First-principles data

## ScIn3S6 [R3]
r2SCAN meta-GGA results
average volume per atom: 22.1 Å^3/atom

## trigonal LiNb2CO2 [P-3m1]
r2SCAN meta-GGA results
average volume per atom: 10.5 Å^3/atom